Simulation summary

compound & system & functional & remark & shortest distance from the molecule's N to the surface's Zn [Å] & shortest distance from the molecule's Hf to the surface's O [Å] & height of the precursor's Hf above the undisturbed layer's top heavy atom [Å] & net Bader charge of the adsorbed molecule [e] \\
\hline
wurtzite-phase ZnO(0001) hydroxylated to a coverage of 5.6 bridge-bonded OH per nm² & tetrakis(dimethylamido)hafnium adsorbed on a full inhibitor layer of (dimethylamino)trimethylsilane (bound by SiMe3(NMe2) + H* → SiC3H9* + C2H7N; 2.8 per nm²), less one molecule per cell,, 1.44 nm² periodic slab model & r2SCAN+rVV10 & the polar slab has an unscreened field & 2.02 & 2.21 & -0.4 & 0.06 \\